{"compound": "Si(100)-(2×1), with one OH and one H on each dimer, and every OH on the same side of the row", "system": "surface Si atom (bonded to H and 2 Si, and to Br of the adsorbate; 1.6 Å below the adsorbate-free surface's top heavy atom) beside reacted Br2 (split into 2 × Br (on Si)), coverage 0.85 per nm²", "method": "r²SCAN ΔSCF on r²SCAN+rVV10 geometries", "remark": "its lab check passed, but had no case like this; the surface is metastable, as it has a lower form; other products may be lower", "Si 2p3/2 binding energy (referenced to the vacuum level of the adsorbate-free surface, calibrated to one measured line) [eV]": 104.68, "ΔBE(Si 2p3/2) vs. the substrate peak [eV]": 1.11, "Si 2p3/2 core-level shift excluding final-state screening, relative to the same line of the substrate [eV]": 0.80, "final-state term of ΔE_B(Si 2p3/2) relative to the substrate peak [eV]": 0.31}
{"compound": "Ir(111) surface with a 1/4 ML (2×2) oxygen overlayer in fcc hollow sites", "system": "Si atom (bonded to F and 3 C) of intact adsorbed SiMe3F, adsorbate coverage of 0.98 per nm²", "method": "r²SCAN ΔSCF on r²SCAN+rVV10 geometries", "remark": "its lab check passed, but had no case like this; the hole is probably overscreened in this small cell", "binding energy of the Si 2p3/2 photoemission line (zero at the Fermi level, calibrated using one measured line) [eV]": 101.06}
{"compound": "bare TiSi2 (001) substrate (C54 phase)", "system": "surface Si atom (bonded to 3 Ti, and to O of the adsorbate; 0.1 Å above the adsorbate-free surface's top heavy atom) beside reacted SO2 (split into 2 × O (on Si and Ti) and S (on Si and Ti)), adsorbate coverage of 0.64 per nm²", "method": "RPBE ΔSCF on r²SCAN+rVV10 geometries", "remark": "its lab check passed, but had no case like this; the thin slab distorts; the surface is metastable, as it has a lower form; other products may be lower", "binding energy of the Si 2p3/2 photoemission line (zero at the Fermi level, calibrated using one measured line) [eV]": 100.04, "ΔBE(Si 2p3/2) vs. the substrate peak [eV]": 0.96}
{"compound": "GaAs(110) with one OH on each surface Ga atom and one H on each surface As atom", "system": "Si atom (in Cl5Si2; bonded to 2 Cl and Si, and to O of the surface) of the adsorbed product of the step O-H* + Si2Cl6 → O-Si(SiCl3)Cl2* + HCl (SiCl3 = trichlorosilyl), adsorbate coverage of 0.74 per nm²", "method": "r²SCAN ΔSCF on r²SCAN+rVV10 geometries", "remark": "its lab check passed, but had no case like this; the surface is metastable, as it has a lower form; the product may have lower forms", "Si 2p3/2 binding energy (referenced to the vacuum level of the adsorbate-free surface, calibrated to one measured line) [eV]": 107.28}